tetragonal Bi₅Sr₈As (I4̄) | DFT (PBEsol) | formation energy -0.95 eV/atom